With PBEsol, we obtain for Co2Al3 in R-3m a formation enthalpy of -0.2 eV atom⁻¹.